Simulation summary

## BiSbS3 (space group No. 12)
rVV10 results
ΔE_f: -0.4 eV atom⁻¹

## GaScO3 (space group No. 155)
PBE results
ΔE_f: -2.6 eV atom⁻¹